Simulation summary

crystal	space group	case	functional	remark	isotropic ⁹¹Zr hyperfine coupling a [MHz]
monoclinic ZrO2	-	complex of a magnesium-on-zirconium substitution and an yttrium-on-zirconium substitution, charge 0, spin 1/2, about C1 symmetry, nucleus: Zr with 7 O at 2.11 to 2.28 Å, 3.12 Å from the atom with the most spin	r2SCAN on HSE06 geometries	the isotropic part is numerically unsure by about 3 MHz; the isotropic part lacks core polarization; in a test radical the isotropic part was over 25% off the all-electron value	3.85
ZrHfO4	Pc, No. 7	complex of an aluminum-on-zirconium substitution and a carbon-on-oxygen substitution, polar orthorhombic phase, Hf and Zr in alternate (001) planes, charge 0, spin 1/2, on the O site with 1 Hf and 2 Zr at a mean 2.11 Å, about C1 symmetry, nucleus: Zr with 7 O at 2.11 to 2.29 Å, 3.09 Å from the atom with the most spin	HSE06	the isotropic part is numerically unsure by about 3 MHz; the isotropic part lacks core polarization	-11.2